Computed values

Within r²SCAN+rVV10//rev-vdW-DF2, the reaction CHCHCC* → C2H2* + C2* on Al/Rh-terminated RhAl(110) (remark: the same calculation in rev-vdW-DF2 missed its lab check) is found to have an activation energy from the adsorbed reactant of 1.47 eV.
an M-phase (P21/c) ZrO₂ (111) film with 5 layers of metal ions and vacuum on both sides (with 1 × (O added as a peroxide) on each face per 49 Å² cell) was studied in r²SCAN+rVV10 (remark: the same calculation in HSE06 missed its lab check; the k-mesh can miss a band edge), where its ionisation energy I from bulk E_v (mean of top and bottom faces) equals 7.45 eV.
Cu migration by the vacancy mechanism in VN (space group P-6m2) (on V's site, paired with a vacancy of V) was studied in DFT (r2SCAN) (remark: this method missed its lab check; a structure wasn't relaxed in its final electronic state), where its diffusion activation energy at constant vacancy concentration equals 1.93 eV.
Within B2GP-PLYP-D3(BJ)//ωB97X-D3(BJ), the gas-phase dissociation VEtCl3 → VCl3 + C2H5 (remark: not checked against measurements; spin-contaminated) is found to have a bond dissociation energy at 0 K of 1.67 eV.
Within LAK on r²SCAN geometries, an O atom (bonded to 2 In and 1 Ga; 3.33 Å from the defect) at an O vacancy (charge +2; the missing O was bonded to 3 In and 1 Ga; nearest metals Ga at 2.1 Å, In at 2.5 Å, In at 2.5 Å, In at 2.6 Å and Zn at 2.8 Å) in a-In–Ga–Zn–O with cation ratio In:Ga:Zn = 4:1:1 (remark: such values missed their lab check; a learned potential made the glass) is found to have a ¹⁷O quadrupolar coupling constant C_Q of -2.87 MHz.
One impact of a neutral 50 eV Ar atom on bare Si(100), with buckled dimers (p(2×2)) (incident at 75° from the normal, on a line that passes 0.90 Å from Si at the top and 1.96 Å from Si 0.7 Å below the top, slab at 0 K) was studied in DFT (r2SCAN) (remark: not checked against measurements; one trajectory, not a mean; too near zero to tell its sign), where its ΔE from the pre-impact slab and free projectile to the relaxed slab and everything that left it, at rest equals 0.01 eV.
Within DFT (LDA), perovskite-type GdScO₃ (stress-free, space group Pnma, pseudocubic axes a ≤ b ≤ c, single domain at 0 K and fixed strain) is found to have a lowest eigenvalue of ε(0) of 21.1, an intermediate principal static relative permittivity of 24.8 and a largest principal static dielectric constant of 25.9.
Within HSE06 on r²SCAN geometries, an O atom (bonded to 2 In and 1 Zn; to 2 In and 2 Zn without the defect; 2.66 Å from the defect) at an O vacancy (charge +2; the missing O was bonded to 3 In and 1 Ga; nearest metals In at 2.2 Å, Ga at 2.4 Å, In at 2.4 Å, In at 2.6 Å and Ga at 3.4 Å) in glassy InGaZnO₄ (remark: such values missed their lab check; a learned potential made the glass) is found to have a ¹⁷O quadrupolar coupling constant C_Q of 3.64 MHz.
the decomposition of the HI adsorbate to H and I adatoms on copper (111) was studied in harmonic transition-state theory on RPBE//rev-vdW-DF2 (remark: the path may rise further; only an estimate, as no saddle converged), where its log10 of the reverse rate coefficient in s⁻¹ per surface site at 300 °C, for unit coverages of the reacting species equals 1.3 and its reactive sticking coefficient at 300 °C (log10) equals -3.3.
The etch step (*Ge)3GeH + H2(g) → (*Ge)2GeH2 + *GeH (H2 breaking the Ge-Ge back bond) on Ge(111) with a monolayer of H (one on each outermost Ge atom) (1.25 nm² cell) was studied in transition-state theory on RPBE//r²SCAN+rVV10 (remark: r2SCAN+rVV10 missed its lab check on barriers), where its log10 of the elementary-step rate per free surface site in s⁻¹ from the gas at p = 1 Torr and T = 25 °C equals -43.7, its log10 of the elementary-step rate per free surface site in s⁻¹ from the gas at p = 1 Torr and T = 250 °C equals -23.0 and its log10 of the elementary-step rate per free surface site in s⁻¹ from the gas at p = 1 Torr and T = 600 °C equals -11.9.
Within transition-state theory on HSE06-D3(BJ)//r²SCAN+rVV10, the reaction [C2H3O2]* + Hf(NEtMe)4 → NEtMe* + [C2H3O2]Hf(NEtMe)3* (Hf(NEtMe)4 = tetrakis(ethylmethylamido)hafnium) at a full inhibitor layer of acetic acid (bound by AcOH + OH* → C2H3O2* + H2O; 6.7 per nm²), less one molecule per cell, on a-HfO₂ slab with 6.7 surface OH per nm² (1.19 nm² cell, gas at 10 Pa) (remark: not checked against measurements; an unconfirmed saddle; crowded by its periodic images; one patch of a glass that a learned potential made; the product can fall back, so it assumes a further step that takes 1 s; with estimated vibrations) is found to have a log₁₀ of the net reaction rate per surface site (s⁻¹) at 150 °C, side reactions ignored of -28.3, a log₁₀ of the net reaction rate per surface site (s⁻¹) at 250 °C, side reactions ignored of -26.8 and a log₁₀ of the net reaction rate per surface site (s⁻¹) at 350 °C, side reactions ignored of -25.7.
Within DFT (r2SCAN), a Zn atom (bonded to 5 O; 3.97 Å from the defect) at an O vacancy holding one H (charge +1; as H on metal; the missing O was bonded to 1 Ga and 2 Zn; nearest metals Ga at 1.9 Å, Zn at 2.0 Å, Zn at 2.3 Å, In at 3.0 Å and Ga at 3.4 Å) in a-In–Ga–Zn–O with cation ratio In:Ga:Zn = 5:1:3 (remark: not checked against measurements; a learned potential made the glass; without the cell's charged background, about 0.2 eV higher per unit of positive charge; with the core hole its sign may differ) is found to have an initial-state ΔBE(Zn 1s) vs. the Zn mean in the defect-free film of 0.07 eV and a change in the atom's initial-state Zn 1s binding energy on introducing the defect of 0.12 eV.
Within r²SCAN+rVV10, a full inhibitor layer of butylphosphonic acid (bound by BuPO3H2 + OH* → PC4H10O3* + H2O) on Mo native oxide, modeled as a-MoO₃ with 4.1 OH/nm² (1.46 nm² cell, 3.4 molecules per nm²) (remark: one patch of a glass that a learned potential made; sensitive to the site; some protons have moved) is found to have an energy of the highest occupied electronic state of the slab with respect to the vacuum level of -7.26 eV and a slab CBM vs. vacuum of -5.09 eV.
Within scalar-relativistic LDA, an isolated pair of neutral Ni and Cd atoms (lowest electronic state found, spin-unrestricted) (remark: unlike r2SCAN's) is found to have a number of spin-up minus spin-down electrons with the atoms 0.3 Å apart of 2, a number of spin-up minus spin-down electrons with the atoms 1.1 Å apart of 0.00 and a number of spin-up minus spin-down electrons with the atoms 2.4 Å apart of 0.00.
The C self-interstitial in 4H-silicon carbide (4H polytype, charge 0, spin 1, about Cs symmetry, nucleus: C with 4 Si at 1.85 to 1.91 Å, 3.75 Å from the atom with the most spin, mean of 4 alike) was studied in r²SCAN on HSE06 geometries (remark: in a test radical the isotropic part was over 25% off the all-electron value), where its isotropic HFCC for ¹³C equals 18.1 MHz and its axial component b of the carbon-13 hyperfine tensor (A∥ = a + 2b) equals 1.61 MHz.
Within ωB97M-V//r²SCAN+rVV10, the reaction Ga* + 3 F* + SiCl4(g) → Ga vacancy + GaF2Cl(g) + SiFCl3(g) at a top Ga atom (originally bonded to 5 F) on GaF₃(01-12) slab at its fivefold-coordinated site (2.01 nm² cell) (remark: r2SCAN+rVV10 missed its lab check on which materials etch) is found to have an overall ΔE per removed atom of 3.60 eV.
Within DFT-PBEsol, interstitial Al in hexagonal gallium nitride (charge +3) is found to have a distance from Al to each of its 4th through 6th closest Ga neighbors of 2.55 Å and a bond-stretching force constant k between Al and its 4th through 6th closest Ga atoms of 6.2 eV/Å².
splitting of chemisorbed CH₃CH₂CH₂ into adsorbed CH₃CHCH₂ and a hydrogen adatom on Si-terminated WSi₂(112) with the tetragonal structure was studied in optB88-vdW//rev-vdW-DF2 (remark: not checked against measurements), where its ΔE_rxn (species adsorbed separately) equals 0.22 eV.
Within ωB97M-V/SMD//B3LYP-D4, the aqueous cleavage of the Nb-N bond of NbO(OH)2-NHNbO(OH)2 (a cluster model of the oxidised surface of a nitride of Nb) by HF with H3O⁺ (3 further explicit waters, etchant at 1 mol/L, its parts already together, a path on which the metal first binds the new group) (remark: this method missed its lab check; the metal has fewer neighbors than in many solids, so may react far more easily than its film; the metal may hold too few waters; ωB97M-V's barriers on metals are below measured ones; forms with a further bridge, which can be much lower, were left out) is found to have a ΔG‡ component at 25 °C from the electronic energy in vacuum of 75.0 kJ mol⁻¹, an implicit solvation contribution to the free energy barrier at 25 °C of -14.8 kJ mol⁻¹, a contribution of the zero-point energy change to the free energy of activation at 25 °C of -12.5 kJ mol⁻¹, a thermal correction to ΔH‡ at 25 °C (ZPE not included) of 0.7 kJ mol⁻¹ and a −TΔ‡S (25 °C) of -2.1 kJ mol⁻¹.
Within hybrid DFT (HSE06), substitutional Bi on the In site in bixbyite indium oxide (space group Ia-3) (on the In site with 6 O neighbours at a mean 2.19 Å, net spin 0 μB at charge +2 and 1 μB at charge +1, in a metastable form at charge +2) is found to have a (1+/2+) double donor level above the valence band of 1.70 eV and a (1+/2+) double donor level below the conduction band of 0.91 eV.
gaseous As(OH)3 (name: trihydroxyarsine) was studied in binary-encounter-Bethe (BEB) theory on Hartree-Fock orbitals with an ωB97M-V threshold (remark: not checked against measurements), where its total electron-impact ionization cross section at the peak equals 8.13 Å² and its electron energy at the ionization cross section maximum equals 90 eV.
Within rev-vdW-DF2, HfCp2Me2 adsorbed on bare β-Mo2N(001) (coverage 0.69 per nm², intact) (remark: partly dissociated, with a bond stretched by over 18%; the surface is metastable, as it has a lower form) is found to have a d_min(Hf_ads-Mo_surf) of 2.89 Å.
Within ωB97X-D3(BJ), the gas-phase reaction HF + Si(OH)(OSiH3)3 → H2O + SiF(OSiH3)3 (second reactant: a molecular model of a lone silanol; surface modeled: silica) is found to have a ΔS‡ (298 K, 1 bar, singlet path, vs. separated reactants) of -180.6 J/(mol K) and a ΔZPE‡ (singlet, relative to separated reactants) of 8.7 kJ mol⁻¹.
Within rev-vdW-DF2, CH₃N(C)CH₂CNC on Ni(111) (remark: this method missed its lab check) is found to have a formation energy relative to CH₄(g), NH₃(g) and H₂(g) of 6.72 eV.